DFT results

PBEsol gives the (001) surface of Sc2SbSe (Pmmn) (6.9 Å film) a work function of 4.46 eV.
r2SCAN gives the (100) surface of Sn3TeSe3 (P21/m) (8.8 Å film) a work function of 5.03 eV.